[rev-vdW-DF2] Ag substituting for one Ti atom at a depth of 1.1 Å in Si/Ti-terminated Ti5Si3(0001): vertical position of Ag above the clean surface's outermost atoms = -0.97 Å, Ag displacement from the ideal lattice site = 0.16 Å, shortest d(Ag–Si) = 2.58 Å, shortest d(Ag–Ti) = 2.83 Å, AIM atomic charge q_Ag = -0.48 e, maximum displacement of the host atoms = 0.08 Å